Calculated properties

r2SCAN run on a-InGaZnO4 (low density, 5.24 g/cc), In atom (bonded to 6 O at 2.05 to 2.61 Å), quenched, defect-free, sample ID 8 (remark: such values missed their lab check, which had only other elements; a learned potential made the glass) finished: ¹¹⁵In NQCC (C_Q) = -210 MHz, asymmetry ηQ of the quadrupole coupling tensor = 0.29